DFT results

LDA predicts that Sn4S5Se3 [R3m] has a lattice constant a of 7.357 angstrom, a lattice constant c of 18.19 angstrom, a mass density of 5.095 g/cm^3, a ⟨d_NN⟩ of 2.592 angstrom, a distance from sulfur to the closest atom in its first coordination shell of 2.559 angstrom and a longest S–neighbour distance in the first coordination sphere of 2.579 angstrom.